DFT results

MgCdZnO3 (P-3m1) by r2SCAN meta-GGA → lowest zone-center optical phonon frequency (negative if imaginary) 60.02 cm-1, direction-averaged optical dielectric constant 4.441, long-wavelength refractive index n∞ averaged over polarisation directions 2.107
CdHgZnTe3 (P3m1) by M08-HX (remark: doubtful: differences from other cells or methods may come from unequal k-meshes, smearings or other settings) → calculated min. direct gap 3.345 eV
MoRu3Si2 (P4/mmm) by HSE06 hybrid DFT → average DOS within approximately ±0.2 eV of the Fermi level 0.271 states/eV per atom
sodium manganese trichloride (NaMnCl3) (R-3), -1.5% biaxial strain parallel to (11-20) by HSE06 hybrid DFT → length of lattice vector c 18.47 angstrom, density 2.618 g/cm^3, avg. NN distance rNN 2.562 angstrom, d_min(Cl–first shell) 2.514 angstrom, maximum distance from Cl to its first-shell neighbors 2.903 angstrom, εzz (z normal to the (11-20) plane) 1.335 %; vs measured: unstrained NaMnCl3 (ilmenite type, R-3): a = 6.591, c = 18.627 Å (single crystal, single-crystal X-ray diffraction), density = 2.62 g/cm³ (293 K, immersion in toluene)
AuBiW2O8 (I-4) by DFT-LDA → effective mass of electrons 0.98 m_0
CaRhCu4 (F-43m) by WC → formation energy per atom -0.08 eV/atom
CsAuICl (Cm) by GW (G0W0 from HSE06) → calculated energy gap 6.27 eV
Ba2CdO3 (C2/c) by r2SCAN+D3(BJ) (remark: doubtful: it includes the strain energy of another functional's geometry) → formation energy per atom -2.31 eV/atom